Computed values

Crystal; Symmetry; Case; Method; Calculated band gap [eV]
Zn2Sc2O5; P63/mmc, No. 194; -; GGA-PBE; 2.46
ordered GeSe0.5Te0.5; P4/mmm, No. 123; at 1 GPa; r²SCAN; 0.00